Simulation summary

Within M06-SX, Sb substituting for As (6-fold site) in As2SSe2 [C2/m] (1 in 12) is found to have a calculated widest gap near the Fermi level of 1.302 eV and a calculated gap between filled and empty levels of 1.302 eV. Experimentally, undoped As2SSe2 (amorphous) has an optical gap of 1.94 eV.
Ge substituting for In in Au2In [Cmc21] (1 in 12) was studied in SevenNet-0 (machine-learned potential) (remark: doubtful: it relaxed to a cell whose proportions differ from the given one's by over 8%), where its substitution energy equals 0.6 eV.
A (100) slab of ZnPdIrCa₂ [Imm2] (6.2 Å film) was studied in PET-MAD-S 1.6 (machine-learned potential), where its surface energy equals 1.3 J/m2.
Within HSE12, ordered Cd₀.₇₅Hg₀.₂₅Se₀.₅S₀.₅ [Amm2] is found to have a volume of 27 Å³/atom.
Ga₂ScLa [Fm3̄m] was studied in PET-OMat-S (machine-learned potential), where its volume equals 23 Å³/atom.
A (101̄1) slab of SnPd₄Y₂ [R3̄m] (3.9 Å film) was studied in TM, where its density of states within about 0.2 eV of the Fermi level equals 0.563 states/eV per atom.
Within DFT-HSE06, the (010) surface of AgCuGeSe3 [Cc] (12.1 Å film) (remark: doubtful: it includes the strain energy of another functional's geometry) is found to have a surface energy of 0.3 J/m2.
Within HISS, Ag₁₀Pd₇Cu [P1] (far pair) (remark: doubtful: it includes the strain energy of another functional's geometry) is found to have an interaction energy of the pair (negative for attraction) of 0.124 eV.
Within PET-MAD-S 1.6 (machine-learned potential), the (100) surface of AlSb [P42/mnm] (18.7 Å film) is found to have a surface energy of 0.5 J/m2.
An Y dopant on a Gd site in CoGdC [P4₂/mmc] (25% Y) was studied in PBEsol+DMFT, where its largest lasting moment of a d shell in the paramagnet equals 0.605 μB and its largest instantaneous moment of a d shell equals 1.523 μB.
Within DFT-PBEsol, a (010) slab of Ga₅Cu₂Ba [Immm] (14.2 Å film) is found to have a work function of 3.9 eV.
I substituting for S in K2Na2SSe [P4mm] (1 in 4) was studied in r2SCAN+rVV10, where its calculated widest gap near the Fermi level equals 2.523 eV and its calculated gap between filled and empty levels equals 0.000 eV.
Within HSE12, a Na dopant on an Ag site (site 2 of 2) in Ag₂MgGeSe₄ [I4̄] (1 in 8) is found to have a calculated widest gap near the Fermi level of 2.088 eV and a calculated gap between filled and empty levels of 2.088 eV.
The (010) surface of Zr2FeSi2 [C2/m] (3.9 Å film) was studied in DFT-HSE06 (remark: doubtful: the cells may be in different spin or electronic states, so their differences needn't come from the stated change), where its work function equals 4.3 eV.
A (112̄0) slab of In₂SrP₂ [R3̄m] (8.2 Å film) was studied in r2SCAN+D3(BJ)-ATM, where its electron affinity equals 2.9 eV.
Ag₈Pd [I4/mmm] was studied in DFT-r2SCAN, where its energy of formation equals 0.0 eV/atom.